DFT results

With HSE06, we obtain for Ba₂SrCa (F4̄3m, cubic) (remark: doubtful) an average electron speed at the Fermi level of 2.325 10⁵ m/s.

With r2SCAN, we obtain for AuAgCuIn (P3m1) (remark: doubtful) an average electron speed at the Fermi level of 8.920 10⁵ m/s.

Calculations on CdSb₂ (P3̄m1, trigonal) with PBEsol (remark: doubtful) yield an average electron speed at the Fermi level of 8.407 10⁵ m/s.

Calculations on BaSrPt (P3m1) with r²SCAN+D3(BJ) (remark: doubtful) yield an average electron speed at the Fermi level of 4.080 10⁵ m/s.

Calculations on Y2PtAg (P4/mmm) with r2SCAN yield an average electron speed at the Fermi level of 6.352 10⁵ m/s.

Calculations on L12 Pt₃Ag with optB88-vdW (remark: doubtful) yield an average electron speed at the Fermi level of 3.937 10⁵ m/s.

With HSE06, we obtain for HfPo (P6₃/mmc, hexagonal) (remark: doubtful) an average electron speed at the Fermi level of 4.459 10⁵ m/s.

With rev-vdW-DF2, we obtain for Co3Ni (Pm-3m) (remark: doubtful) an average electron speed at the Fermi level of 2.885 10⁵ m/s.